Computed values

According to ωB97X-D3(BJ), the protonolysis reaction Sn(CH$_3$O)$_3$Cl(g) + CH$_3$OH(g) → Sn(CH$_3$O)$_4$(g) + HCl(g) has a Sn-O distance (new bond in the first product) of 1.94 Å, a Sn-O Mayer bond order (new bond in the first product) of 0.92, a Hirshfeld charge on the Sn in the first product of 0.80 e, a H-Cl distance (new bond in the second product) of 1.28 Å and a H-Cl Mayer bond order (new bond in the second product) of 0.99. At the B3LYP-D4/C-PCM level, the second intermediate in the aqueous cleavage of the Sn-O bond of Sn(OH)3-OSn(OH)3 (a cluster model of SnO2) by H3PO4 (1 further explicit water, etchant at 1 mol/L, a path on which the metal first binds the new group; at this point: with the bond whole and a new group other than water on the metal) shows a Sn-O distance (bond to the leaving group) of 2.175 Å.